First-principles data

With DFT (PBEsol), we obtain for Ta4SiCN2 (Pmm2) an E_f of -0.51 eV/atom.

With AM05, we obtain for tetragonal Ti2TaSi2 (titanium tantalum silicide) (P4/mbm, tetragonal) an E_f of -0.85 eV/atom.

With LAK, we obtain for triclinic PbSnGe2Si8 (P1, triclinic) (remark: doubtful: it includes the strain energy of another functional's geometry) an E_f of 0.16 eV/atom.

Calculations on Y2BC3 (Imm2) with RPA@r2SCAN yield an E_f of 0.13 eV/atom.

With HSE06 hybrid DFT, we obtain for rhombohedral Ba4N2FCl (R-3m, rhombohedral) an E_f of -1.59 eV/atom.

Calculations on Sc3Ag2Zn3 (P-62m) with rev-vdW-DF2 (remark: doubtful: it includes the strain energy of another functional's geometry) yield an E_f of -0.23 eV/atom.

With HSE06 hybrid DFT, we obtain for tetragonal Ba2AuInO4 (barium gold indium oxide) (P4/mmm, tetragonal) (remark: doubtful: it includes the strain energy of another functional's geometry) an E_f of -1.95 eV/atom.

Calculations on rhombohedral intermetallic Ag2Zn3 (R-3m, rhombohedral) with PET-MAD-S 1.6 (machine-learned potential) yield an E_f of -0.04 eV/atom.

With SevenNet-0 (machine-learned potential), we obtain for trigonal HgCd5Se4Te2 (P3m1, trigonal) an E_f of -0.51 eV/atom.

Calculations on tetragonal Ba2SbZnN (P4/mmm, tetragonal) with MS0 yield an E_f of -0.32 eV/atom.

Calculations on trigonal ordered InSb0.75As0.25 (P3m1, trigonal) with MS0 yield an E_f of -0.14 eV/atom.

Calculations on tetragonal LiBaAs (lithium barium arsenide) (P4/nmm, tetragonal) with DFT (PBEsol) yield an E_f of -1.01 eV/atom.

Calculations on Ti6PdIn (Pm-3) with rVV10 yield an E_f of -0.19 eV/atom.

Calculations on orthorhombic La2Co4Bi3As (lanthanum cobalt bismuth arsenide) (Amm2, orthorhombic) with HSE06 hybrid DFT (remark: doubtful: the cell isn't fully relaxed) yield an E_f of -0.47 eV/atom.

With r2SCAN meta-GGA, we obtain for monoclinic KHF (C2/m, monoclinic) an E_f of -1.91 eV/atom.

With MS-PBEl, we obtain for orthorhombic BaCaZnTe3 (barium calcium zinc telluride) (Cmcm, orthorhombic) an E_f of -1.33 eV/atom.

With DFT (PBEsol), we obtain for In5As4Sb (R3m) an E_f of -0.15 eV/atom.

With vdW-DF-cx, we obtain for monoclinic CsVS2 (cesium vanadium sulfide) (C2/c, monoclinic) (remark: doubtful: it includes the strain energy of another functional's geometry) an E_f of -1.20 eV/atom.

With r2SCAN meta-GGA, we obtain for In4GaPSb4 (R3m) an E_f of -0.23 eV/atom.

With RPA@r2SCAN, we obtain for BeCdO2 (P-4m2) an E_f of -1.90 eV/atom.

With HSE06 hybrid DFT, we obtain for hexagonal TiNbSnC (titanium niobium tin carbide) (P6_3mc, hexagonal) an E_f of -0.70 eV/atom.

With r2SCAN+SOC, we obtain for Cu6GaGe (P-6m2) an E_f of -0.04 eV/atom.

Calculations on monoclinic GaInB2P3Sb (Cm, monoclinic) with optB88-vdW (remark: doubtful: it includes the strain energy of another functional's geometry) yield an E_f of 0.02 eV/atom.

Calculations on monoclinic PbC2Si5 (Cm, monoclinic) with r2SCAN meta-GGA yield an E_f of 0.44 eV/atom.

With HSE06 hybrid DFT, we obtain for WNi2 (Immm) (remark: doubtful: it includes the strain energy of another functional's geometry) an E_f of 0.06 eV/atom.

With AM05, we obtain for ZrSnTe (P4/nmm) an E_f of -0.75 eV/atom.

With MACE-MPA-0 (machine-learned potential), we obtain for cubic Ba2BiO6 (barium bismuth oxide) (Fm-3m, cubic) an E_f of -1.34 eV/atom.

With rVV10, we obtain for rucklidgeite (Bi2PbTe4) an E_f of -0.28 eV/atom. Experiment gives it a formation enthalpy of -150 kJ/mol.

With optPBE-vdW, we obtain for tetragonal MgZn2Se3 (magnesium zinc selenide) (I-4m2, tetragonal) an E_f of -0.92 eV/atom.

Calculations on CdHg6Te7 (R3m) with PET-MAD-S 1.6 (machine-learned potential) yield an E_f of -0.26 eV/atom.

With optB88-vdW, we obtain for In2Ga3BN6 (Pmm2) an E_f of -0.27 eV/atom.

Calculations on Au8Mn3Cu (C2/m) with DFT (PBEsol) yield an E_f of -0.03 eV/atom.